Simulation summary

LAK ΔSCF on r2SCAN geometries gives a Ta atom (bonded to 5 N at 2.18 to 2.30 Å, 1 O at 2.41 Å and 1 Ta at 2.81 Å; in the electrode's outer plane) in a stack of TaN(001)/a-Al$_2$O$_3$/TaN(001) stack (remark: atoms' shifts narrowly missed their lab check; one small model of the interface; the stack has a lower, rebuilt form) an E$_B$^F(Ta 4f, solid) − E$_B$^V(Ta 4f, TaF$_5$ gas) of -11.74 eV and an E$_B$(Ta 4f) − mean E$_B$(Ta 4f, electrode interior) of -0.06 eV.